- bixbyite yttrium sesquioxide, nearest-neighbor Zr_Y–Si_Y pair, charge +1, spin 1/2, on the Y site with 6 O at a mean 2.28 Å and the Y site with 6 O at a mean 2.28 Å, about C1 symmetry, nucleus: Zr with 6 O at 2.05 to 2.76 Å, part of the defect and with the most spin: PBEsol on HSE06 geometries (remark: not checked against measurements; this charge is never the stable one) quadrupole interaction constant eQV_zz/h for zirconium-91 -52.8 MHz
- hexagonal La2O3 (P-3m1), N on O's site next to Zr on La's site, charge +1, spin 1/2, on the O site with 6 La at a mean 2.73 Å, about C1 symmetry, nucleus: Zr with 5 O at 2.05 to 2.22 Å and 1 N at 2.34 Å, part of the defect, 2.34 Å from the atom with the most spin: DD-PBE0 on HSE06 geometries (remark: this charge is never the stable one) quadrupole interaction constant eQV_zz/h for zirconium-91 -48.2 MHz, Voronoi spin population of the atom -0.013 electrons
- tetragonal zirconium(IV) silicate (ZrSiO4) (I41/amd, No. 141), Al_Si center, charge 0, spin 1/2, about Cs symmetry, nucleus: Zr with 8 O at 2.07 to 2.30 Å, 2.22 Å from the atom with the most spin: DD-PBE0 on HSE06 geometries (remark: a lower, rearranged state exists; the sign means little, as η is near 1) quadrupole interaction constant eQV_zz/h for zirconium-91 -14.7 MHz
- ordered Hf0.5Zr0.5O2 (Pc, No. 7), nearest-neighbor F_O–F_O pair, polar orthorhombic phase, Hf and Zr in alternate (001) planes, charge +1, spin 1/2, on the O site with 1 Hf and 2 Zr at a mean 2.11 Å and the O site with 2 Hf and 1 Zr at a mean 2.11 Å, about C1 symmetry, nucleus: Zr with 7 O at 2.03 to 2.30 Å, 3.47 Å from the atom with the most spin: r2SCAN on HSE06 geometries (remark: not checked against measurements; this charge is never the stable one) quadrupole interaction constant eQV_zz/h for zirconium-91 22.9 MHz
- monoclinic zirconium(IV) oxide (P21/c, No. 14), nearest-neighbor Ti_Zr–Ga_Zr pair, charge 0, spin 1/2, about C1 symmetry, nucleus: Zr with 7 O at 2.05 to 2.23 Å, 2.15 Å from the atom with the most spin: PBEsol on HSE06 geometries (remark: not checked against measurements; a lower, rearranged state exists) quadrupole interaction constant eQV_zz/h for zirconium-91 -29.6 MHz
- low quartz (silicon(IV) oxide), nearest-neighbor Cu_i–Zr_Si pair, charge +2, spin 1/2, about C1 symmetry, nucleus: Zr with 4 O at 1.88 to 2.06 Å, part of the defect, 3.0 Å from the atom with the most spin: r2SCAN on HSE06 geometries (remark: not checked against measurements) quadrupole interaction constant eQV_zz/h for zirconium-91 -82.3 MHz
- monoclinic hafnium(IV) oxide, nearest-neighbor Zr_Hf–La_Hf pair, charge +2, spin 3/2, about C1 symmetry, nucleus: Zr with 7 O at 2.05 to 2.19 Å, part of the defect, 7.86 Å from the atom with the most spin: DD-PBE0 on HSE06 geometries quadrupole interaction constant eQV_zz/h for zirconium-91 11.3 MHz, Voronoi spin population of the atom -0.026 electrons
- α-aluminum(III) oxide (R-3c, No. 167), nearest-neighbor Zr_Al–La_Al pair, charge +2, spin 1/2, about C1 symmetry, nucleus: Zr with 6 O at 2.00 to 2.10 Å, part of the defect, 5.41 Å from the atom with the most spin: HSE06 quadrupole interaction constant eQV_zz/h for zirconium-91 -29.6 MHz, electric field gradient asymmetry parameter 0.02, Voronoi spin population of the atom 0.000 electrons